First-principles data

crystal, space group, theory, mean plasma frequency [eV]
WTe2I, Pmmn, "r2SCAN+rVV10, from the Fermi surface", 3.76
La3Ge4Br, P-4m2, "r2SCAN+rVV10, from the Fermi surface", 1.63
HfVAl5Si, Pmm2, "PBE, from the Fermi surface", 1.98
V2Fe4H, P4/mmm, "r2SCAN, from the Fermi surface", 4.22
ScFeZnGa4, P4/mmm, "r2SCAN, from the Fermi surface", 3.24
CaPtSn, Pnma, "r2SCAN, from the Fermi surface", 3.87
Ta2BS2, R-3m, "r2SCAN+rVV10, from the Fermi surface", 4.35
CaCu5-type ThFe5, -, "r2SCAN, from the Fermi surface", 4.08